DFT results

Formula & Case & Theory & Li–Si distance (3rd to 4th nearest Si among the neighbors of Li and of its initial site) [angstrom] & Li–Si bond-stretching force constant (3rd to 4th closest Si atoms among the neighbours of Li and of its original site) [eV/Å²] & d(Li–Si) for the 5th closest Si atom among the neighbours of Li and of its initial site [angstrom] & Li–Si bond-stretching force constant (5th closest Si atom among the neighbours of Li and of its original site) [eV/Å²] & d(Li–Si) for the 6th closest Si atom among the neighbours of Li and of its initial site [angstrom] & Li–Si bond-stretching force constant (6th closest Si atom among the neighbours of Li and of its original site) [eV/Å²] \\
\hline
4H-SiC & Li substitutional on C (LiC), 4H structure, lithium shifted off the quasicubic carbon site to an interstitial-like position next to the vacancy, charge state +1 & DFT-r2SCAN & 2.31 & 4.1 & 2.34 & 3.6 & 2.36 & 3.9 \\